First-principles data

crystal & symmetry & case & functional & calculated band gap [eV] \\
\hline
C6H8I4Hg2N2 & P-1 & at 2 GPa & HSE06+D3 & 2.95 \\
Al4BN4P & R3m & - & HSE & 0.00 \\
In6PBi2Sb3 & Cm & under uniaxial strain of +3% in the [001] direction, other dimensions fixed & GGA-PBEsol & 0.00 \\
ordered K0.2Na0.8Br & Immm & - & HSE & 5.26 \\